First-principles data

When Mg2HfSnO6 [R3, rhombohedral] is calculated with r2SCAN (remark: signs depend on the cell's orientation), the ionic Pockels coefficient r33 is 2.07 pm/V, the ionic Pockels coefficient r13 is -1.70 pm/V, the ionic Pockels coefficient r22 is -0.59 pm/V, the ionic Pockels coefficient r11 is 0.27 pm/V, the ionic Pockels coefficient r41 is 0.28 pm/V and the ionic Pockels coefficient r51 is 0.22 pm/V.
When β-molybdenum digermanide [I4/mmm, tetragonal] is calculated with HSE06 with spin–orbit coupling, the S_a (undoped, 300 K) is 13 uV/K, the S_a (undoped, 600 K) is 23 uV/K, the S_a (undoped, 900 K) is 29 uV/K, the intrinsic S_cc(300 K) is -16 uV/K, the intrinsic S_cc(600 K) is -46 uV/K and the intrinsic S_cc(900 K) is -81 uV/K.
We ran r2SCAN on wulfenite (lead molybdate) (at a temperature of 300 K) and found that its κ_lat (a axis) is 1.4 W m⁻¹ K⁻¹, its κ_ph ∥ b is 1.4 W m⁻¹ K⁻¹ and its lattice part of the thermal conductivity along c is 1.2 W m⁻¹ K⁻¹. Experiment gives it a thermal conductivity of 1.5 W/(m K) (scheelite, single crystal, 298 K) and a thermal conductivity of 1.5 W/(m K) (along c).
We ran r2SCAN+rVV10 on Ge2SiS4 [P2_1/c, monoclinic] and found that its volume per atom is 23.3 Å3/atom.